First-principles data

[HSE06 + spin-orbit coupling] K(HF)(H2PO4) (P21/c), holes (remark: The holes are so heavy that they may hop rather than move in bands, which the calculation assumes): Seebeck coefficient at 600 K and a carrier concentration of 1e+18 cm⁻³ = 782 μV/K, Seebeck coefficient at 600 K and a carrier concentration of 1e+19 cm⁻³ = 583 μV/K, Seebeck coefficient at 600 K and a carrier concentration of 1e+20 cm⁻³ = 385 μV/K, Seebeck coefficient at 600 K and a carrier concentration of 1e+21 cm⁻³ = 185 μV/K
[r2SCAN + spin-orbit coupling] Pt2Li5H9 (I4/mcm, No. 140), mobile electrons (remark: The undoped crystal's own electrons and holes change the coefficient by 10 μV/K or more up to 10¹⁸ per cm³ at 300 K, up to 10¹⁹ at 600 K and up to 10²⁰ at 900 K, and the second set's often at heavier doping and lower temperature too. Those values hang on the gap, and on giving electrons and holes the same relaxation time. r2SCAN usually makes a gap too narrow. HSE06 gives these bands a gap of 0.78 eV): Seebeck coefficient at 600 K and a carrier concentration of 1e+18 cm⁻³ = -125 μV/K, Seebeck coefficient at 600 K and a carrier concentration of 1e+19 cm⁻³ = -170 μV/K, Seebeck coefficient at 600 K and a carrier concentration of 1e+20 cm⁻³ = -110 μV/K